Calculated properties

1. trigonal KLiMnCl6 (P312, No. 149): SCAN+rVV10 maximum site-projected spin moment 2.940 μ_B
2. tetragonal YScSi (I4/mmm, No. 139): DFT (r2SCAN) (remark: without LO-TO splitting) ω_max(Γ) 284 cm-1
3. trigonal Sr3HfTiMnO9 (P3m1, No. 156): DFT (r2SCAN) (remark: doubtful) orientationally averaged effective hole mass (harmonic average) 1.179 mₑ
4. orthorhombic Li9BiSb2 (Immm, No. 71), +1.5% biaxial strain in the (001) plane, other dimensions held: DFT (PBEsol) orientationally averaged effective hole mass (harmonic average) 0.262 mₑ, energy relative to the unstrained structure 2.130 meV per atom, mean in-plane stress (negative in compression) 1.255 GPa